Calculated properties

r²SCAN gives intermetallic Sr$_5$La$_2$Pd$_{17}$ in P$\bar{3}$m1 a compression modulus of 103 GPa.

HSEsol predicts that Ag$_2$MgSiSe$_4$ in I$\bar{4}$2m has a computed bandgap energy of 1.78 eV.

r²SCAN gives NaSr$_3$AlSb$_2$Se$_2$ in P2/m an average volume per atom of 30.7 A^3/atom.

r²SCAN gives ThPaCN in P4/mmm an average volume per atom of 17.0 A^3/atom.

r²SCAN gives the magnesium cadmium arsenide MgCdAs$_4$ in F222 a modulus of rigidity of 21 GPa and an E of 54 GPa.

r²SCAN+rVV10 predicts that V2S3 in P21/m has an average volume per atom of 17.0 A^3/atom.

r²SCAN+rVV10 gives the barium neodymium nitride Ba$_2$NdN$_2$ in Immm a compression modulus of 50 GPa.

r²SCAN+rVV10 gives intermetallic MgIn$_4$ in I4/mmm a formation enthalpy of -0.05 eV/atom.

r²SCAN predicts that AuZnAl in F-43m has a compression modulus of 107 GPa.

PBEsol predicts that FeNiSb in P-62m has an average volume per atom of 16.6 A^3/atom.

r²SCAN+rVV10 predicts that In$_4$SbTe$_3$ in Pm$\bar{3}$m has a formation enthalpy of -0.33 eV/atom.

rev-vdW-DF2 gives indium monoxide in I4/mmm a density ρ of 7.42 g/cc, a signed distance to the hull of all other phases (positive above) of 92 meV/atom and a DOS(E$_F$) of 0.03 per eV per atom.

r²SCAN predicts that Ta$_3$AsO$_{10}$ in P1 has a net magnetic moment μ of 0.00 μB/atom.

r²SCAN predicts that a (0001)-oriented surface of titanium tin nitride Ti$_{13}$Sn$_8$N$_7$ in R3m has an adsorption energy of the undissociated H$_2$O molecule with the r²SCAN meta-GGA of -0.11 eV.

r²SCAN predicts that the cesium copper zirconium sulfide CsCuZrS$_3$ in Cmcm has a net magnetic moment μ of 0.00 μB/atom.

r²SCAN predicts that Mg$_8$Ni$_7$RuRh$_8$In$_8$ in I$\bar{4}$m2 has a signed distance to the hull of all other phases (positive above) of 16 meV/atom and a DOS(E$_F$) of 0.26 per eV per atom.